With rMS-RPBEl, we obtain for BiGdSO₂ in Cm (remark: doubtful: it includes the strain energy of another functional's geometry) an energy of mixing from GdBiO3 and GdBiS3 in the Cm structure of 112.8 meV/atom.